Calculations on a Si atom (bonded to 2 O at 1.61 to 1.63 Å and 2 Si at 2.40 to 2.45 Å; 1.7 Å from the defect's centre; 1.3 Å into the Si from the interface) at a regular Si-Si bond with added S (charge 0; 1.6 Å into the Si from the interface) in a stack of SiO₂ film on the Si(001) substrate in model 2 with r2SCAN ΔSCF on HSE06 geometries (remark: atoms' shifts narrowly missed their lab check; one small model of the interface; the passivant doesn't stay bonded at the defect; the named bond stays whole, and another breaks; the frozen core made Si's shifts 12% too large in test molecules) yield a Si 2p CLS vs. the same atom with the defect absent of -0.02 eV.